Simulation summary

Formula  System  Theory  Remark  Result
clean tungsten (110) surface  reaction [C8H20NSi]* + HfCp(NMe2)3 → NMe2* + [C8H20NSi]Hf(C5H5)(NMe2)2* (HfCp(NMe2)3 = (cyclopentadienyl)tris(dimethylamido)hafnium) at a full inhibitor layer of butyl(dimethylamino)dimethylsilane (bound by SiMe2(nBu)(NMe2) → SiC8H20N* + ½ H2; 2.0 per nm²), surface cell area 1.48 nm²  rev-vdW-DF2//r²SCAN+rVV10  not checked against measurements; a structure isn't fully relaxed; from a constrained structure, not a true saddle  transition-state energy relative to the separated reactants 3.92 eV; activation energy from the adsorbed state 4.75 eV
non-crystalline InGaZnO4 carrying 6.9 OH per nm² of surface  N atom (bonded to 2 H and N; accepting an H bond from O) of intact adsorbed N2H4, θ = 0.86 nm⁻²  r²SCAN ΔSCF on r²SCAN+rVV10 geometries  not checked against measurements; one small patch, and a learned potential made the glass; the surface is metastable, as it has a lower form  N 1s core-electron binding energy shift (ΔCEBE) relative to N bound to 2 H and N in an isolated N2H4 molecule -1.12 eV; initial-state N 1s CLS vs. N with 2 H and one N as nearest neighbors in N2H4 vapor 0.76 eV; core-hole screening contribution to the N 1s binding energy shift with respect to N bound to 2 H and another N in gaseous N2H4 -1.88 eV
thermal-mode ALD of Mo3Si, step 1 MoCl4, step 2 Si3H8, on the Si-terminated Mo3Si(110) growth surface  doses: 10 Pa for 2 s then 100 Pa for 10 s, with 5 s purges  a mean-field microkinetic model on rev-vdW-DF2 (worse than guessing on published processes)  this model missed its lab check; some by-products' volatility is assumed; self-limited growth, off the film's composition; the amount may depend on the film's assumed reach  net Mo deposition per ALD cycle at 200 °C 16 atoms/nm²; net Si deposition per ALD cycle at 200 °C 33 atoms/nm²; net Mo deposition per ALD cycle at 300 °C 24 atoms/nm²; net Si deposition per ALD cycle at 300 °C 48 atoms/nm²; net Mo deposition per ALD cycle at 400 °C 24 atoms/nm²; net Si deposition per ALD cycle at 400 °C 48 atoms/nm²
3C-silicon carbide  manganese-for-carbon substitution, under the most favourable growth conditions for the dopant, Δμ_Mn = -0.66 eV and Δμ_C = -0.46 eV relative to the elemental phases  r²SCAN with HSE06 band edges  not checked against measurements  defect formation energy at the valence band maximum (q = +2) 2.69 eV; defect formation energy at the valence band maximum (q = +1) 4.11 eV; defect formation energy at the valence band maximum (q = 0) 6.17 eV; defect formation energy at the valence band maximum (q = -1) 8.78 eV; formation energy with the Fermi level at midgap 4.92 eV